* Hf2Zr2NbN5 in I4mm, (110) surface, 4.5 Å film: HSE03 work function Φ 2.81 eV
* tetragonal AgGaS2, Sc_Ag defect, 1 in 16: LDA (remark: doubtful: the moment doesn't fit the electron count, so bands are partly filled on this k-mesh) total spin moment ms of the cell 1.738 Bohr magnetons, max. atomic spin moment ms 0.854 Bohr magnetons